Calculated properties

| compound | theory | remark | result |
|---|---|---|---|
| P-4m2 InGaAs2(100) [zincblende (110)] on P-3m1 Ba3MgNb2O9(11-20) | r²SCAN+rVV10 | - | work of separation 0.937 J/m²; shortest distance across 2.18 Å; interface dipole 1.06 eV |
| La2Si2O7(100)/BaAgSb(0001) stack | r²SCAN+rVV10 | - | work of separation 1.23 J/m²; shortest distance across 2.57 Å; interface dipole -0.236 eV |
| C2/c Al2Ge2O7(11-1) on R3m CsGeI3(11-20), fit 2 | r²SCAN+rVV10 | - | work of separation 0.212 J/m²; shortest distance across 2.78 Å; interface dipole 0.286 eV |
| Ca2Ge(100)/AlSb(111)A stack, lattice match 3 | r²SCAN+rVV10 | - | work of separation 1.40 J/m²; shortest distance across 2.45 Å; interface dipole -1.82 eV |
| Fm-3m Cu(110) on Cmce Ta3I7(001) | r²SCAN+rVV10 | this method failed a lab check: work of separation | work of separation 0.516 J/m² |
| Hf(0001)/WO3(001) stack | r²SCAN+rVV10 | this method failed a lab check: work of separation | work of separation 3.32 J/m² |
| ZnTe(110)/ZrSiO4(100) stack | r²SCAN+rVV10 | - | work of separation 0.655 J/m²; shortest distance across 2.07 Å; interface dipole 0.0918 eV |
| C2/m TaAs2(100) on Pnma GeSe(100) | r²SCAN+rVV10 | this method failed a lab check: work of separation | work of separation 0.726 J/m² |
| GdScO3(001)/Ba2NF(10-14) stack | r²SCAN+rVV10 | - | work of separation 0.908 J/m²; shortest distance across 2.30 Å; interface dipole 1.74 eV |
| HfSe3(001)/Cu2O(110) stack | r²SCAN+rVV10 | - | work of separation 0.775 J/m²; shortest distance across 2.28 Å; interface dipole 0.236 eV |
| RuAl(110) on a WC-terminated W2C(110) substrate | r²SCAN+rVV10 | - | work of separation 4.45 J/m²; work of adhesion (at most twice the metal's surface energy) 4.45 J/m²; contact angle 49.7 degrees; spacing 1.46 Å |
| AlF3(01-12)/CaZn2As2(0001) stack | r²SCAN+rVV10 | - | work of separation 0.303 J/m²; shortest distance across 2.10 Å; interface dipole -0.194 eV |
| Ti2O3(01-12)/WC(11-20) stack | r²SCAN+rVV10 | - | work of separation 3.26 J/m²; shortest distance across 2.03 Å; contact potential -1.78 eV |
| Si2CN4(100)/CaO(100) stack | r²SCAN+rVV10 | - | work of separation 1.61 J/m²; shortest distance across 1.70 Å; interface dipole 3.59 eV |
| Fm-3m Au(100) on Fm-3m GeTe(100) | r²SCAN+rVV10 | this method failed a lab check: work of separation | work of separation 1.46 J/m² |
| CaF2(111)/hexagonal MoTe2(0001) stack | r²SCAN+rVV10 | - | work of separation 0.260 J/m²; shortest distance across 3.19 Å; interface dipole 0.0914 eV |
| Fm-3m Cu(111) on P-3m1 HfTe2(0001) | r²SCAN+rVV10 | - | work of separation 1.05 J/m²; shortest distance across 2.54 Å; contact potential -0.0773 eV |
| CaF2(110)/AlAs(110) stack | r²SCAN+rVV10 | - | work of separation 1.21 J/m²; shortest distance across 1.80 Å; interface dipole -2.63 eV |
| Ti2AlN(0001)/Bi2TeO5(100) stack | r²SCAN+rVV10 | this method failed a lab check: work of separation | work of separation 3.80 J/m² |
| P4/nmm Ba2OTe(001) on Fd-3m Si(100), fit 3 | r²SCAN+rVV10 | - | work of separation 0.558 J/m²; shortest distance across 2.64 Å; interface dipole -2.10 eV |
| Cu3Au(111) on a tetragonal zirconia-type ZrO2(001) substrate | r²SCAN+rVV10 | this method failed a lab check: a work of adhesion's change between two substrates | work of separation 0.700 J/m²; work of adhesion (at most twice the metal's surface energy) 0.704 J/m²; contact angle 125 degrees |
| YB12(100)/YP(100) stack | r²SCAN+rVV10 | - | work of separation 2.08 J/m²; shortest distance across 1.99 Å; contact potential 0.834 eV |
| Zr3Ge(100)/WC(10-10) stack | r²SCAN+rVV10 | - | work of separation 4.35 J/m²; shortest distance across 2.07 Å; contact potential -1.92 eV |
| Pt(111)/PtCoO2(0001) stack | r²SCAN+rVV10 | - | work of separation 5.30 J/m²; shortest distance across 2.78 Å; contact potential 0.537 eV |
| AlAs(111)A/Ag2BaSnS4(010) stack | r²SCAN+rVV10 | - | work of separation 1.11 J/m²; shortest distance across 2.19 Å; interface dipole -0.262 eV |
| V(100)/HfSi2(010) stack, lattice match 3 | r²SCAN+rVV10 | - | work of separation 4.64 J/m²; shortest distance across 2.40 Å; contact potential -1.28 eV |
| TiSe2(0001)/Ti2AlN(0001) stack | r²SCAN+rVV10 | - | work of separation 2.53 J/m²; shortest distance across 2.44 Å; contact potential 0.661 eV |
| MgB2(10-11)/TaNi3(010) stack | r²SCAN+rVV10 | - | work of separation 4.08 J/m²; shortest distance across 1.92 Å; contact potential -1.18 eV |
| MgAl2O4(111)/BiNbO4(010) stack | r²SCAN+rVV10 | - | work of separation 2.70 J/m²; shortest distance across 1.69 Å; interface dipole -1.39 eV |
| ZnAs(100)/monoclinic BiVO4(010) stack | r²SCAN+rVV10 | - | work of separation 0.744 J/m²; shortest distance across 1.99 Å; interface dipole -0.0180 eV |
| CoGa3(111)/Cd(0001) stack | r²SCAN+rVV10 | - | work of separation 1.40 J/m²; shortest distance across 2.75 Å; contact potential 0.696 eV |
| Fm-3m Pt(111) on P42/mcm AgTaF6(102) | r²SCAN+rVV10 | this method failed a lab check: work of separation | work of separation 0.757 J/m² |